Simulation summary

crystal  symmetry  case  functional  remark  result  expt.
chalcopyrite-ordered Ga2SbAs  -  -  r²SCAN+rVV10  -  ΔEf -0.31 eV per atom  -
CrSi2 (chromium disilicide)  No. 139  -  DFT-PBE  -  calculated band gap 0.00 eV  CrSi2 (C40, P6222): band gap = 0.35 eV (single crystal)
cesium cerium rhodium arsenide CsCeRh5As2  No. 123  -  DFT-PBE  -  net magnetization 0.00 μB/atom  -
Ti4Cd5N3  P-3m1  -  DFT (r2SCAN)  -  mean atomic volume 14.8 Å3/atom  -
iridium (111) surface capped with Pt3Au (10000 Pa, 400 °C)  -  -  RPBE  -  minimum exchange energy with the second layer 0.81 eV; activation energy for O + H 0.87 eV; activation barrier for OH + H 0.29 eV  -
potassium sodium lutetium oxide K4Na5Lu9O18  No. 12  -  DFT (r2SCAN)  -  hydrogenic donor ionization energy ED 38.47 meV; orbit radius of a donor electron in the hydrogenic model 12.5 angstrom; static dielectric constant for point-charge screening 14.8  -
LiSiS  No. 164  -  a learned potential, on slabs that it relaxed and DFT didn't  -  ⟨γ⟩_Wulff (MLIP-relaxed slabs, not DFT-relaxed) 0.48 J/m^2; Wulff area fraction of the main facet family from slabs relaxed with a machine-learning potential but not with DFT 63 %; equilibrium crystal shape (ECS) flatness (slabs relaxed by ML potential, not DFT) 3.11; elongation of the equilibrium crystal shape from slabs relaxed with a machine-learned potential rather than DFT 1; sphericity Ψ of the Wulff construction from slabs optimized with a machine-learned interatomic potential and not with DFT 0.73  -
NaZnAsO4 (sodium zinc arsenate)  No. 173  -  HSE06+D3  -  mean atomic volume 13.6 Å3/atom  -
⅓ Cl + ⅓ F + ⅓ H on diamond (111)  -  -  hybrid DFT (HSE06)  -  surface ionization potential 6.74 eV; Eea 1.43 eV  -
TlCdI3  Pnma  -  r²SCAN+rVV10  -  volumetric mass density 6.44 g/cm^3; E_compound − E_competing phases 2 meV per atom; E_coh per atom 2.33 eV per atom  -
sodium barium antimonide NaBaSb  No. 129  -  r²SCAN+rVV10  -  ΔEf -1.05 eV per atom  -
potassium sodium aluminum oxide K4NaAlO4  No. 82  -  DFT (r2SCAN)  -  volumetric mass density 2.59 g/cm^3; E_coh per atom 3.79 eV per atom  -
calcium ruthenium boride CaRu3B2  No. 191  -  DFT (r2SCAN)  the magnetic order is undecided  maximum magnetic moment on an individual atom 0.45 Bohr magnetons; Js 0.24 T; absolute spin polarisation at the Fermi level 48 %; energy of the lowest non-ferromagnetic order relative to the ferromagnetic state 3 meV per magnetic atom  -
cadmium aluminum sulfide Cd2Al2S5  No. 81  -  r²SCAN+rVV10  -  calculated band gap 2.76 eV  -
potassium copper telluride KCuTe  No. 187  -  r²SCAN+rVV10  -  calculated band gap 0.97 eV  -
BaAgSb  P4/nmm  -  r²SCAN+rVV10  -  ΔEf -0.83 eV per atom  -
calcite-type gallium borate  -  -  DFT (r2SCAN)  -  volumetric mass density 4.98 g/cm^3; E_compound − E_competing phases -28 meV per atom; E_coh per atom 5.85 eV per atom  -
calcium terbium aluminum hydride CaTbAl6H  No. 38  spin polarization neglected  DFT (r2SCAN)  -  volumetric mass density 3.70 g/cm^3; density of states at the Fermi level 0.266 per eV per atom  -
La-Ni-Cd compound La2Ni2Cd  No. 127  (201) facet, spin polarization neglected  r²SCAN+rVV10  -  surface energy per unit area 1.08 J/m^2  -
ZnSbO2Br  P4mm  -  r²SCAN+D4  -  net magnetization 0.00 μB/atom  -
Y2H3S  P4/nmm  -  r²SCAN+rVV10  -  ΔEf -1.28 eV per atom  -
OV⁰ in 3C-SiC at (+1.5, +1.5, −1)% strain  -  -  VASP (PBE, k-mesh)  -  ZPL energy 0.9342 eV; HR parameter S 0.979; Stark-shift dipole moment in the z direction -1.14 D  -
CuSi2P3  No. 44  -  r²SCAN+rVV10  -  mean atomic volume 17.7 Å3/atom  -
Co2TaSn  Fm-3m  -  DFT (r2SCAN)  -  ⟨γ⟩_Wulff 1.63 J/m^2; ECS flatness 1; elongation of the equilibrium crystal shape 1; formation energy E_f of 5 nm NPs 0.098 eV per atom  -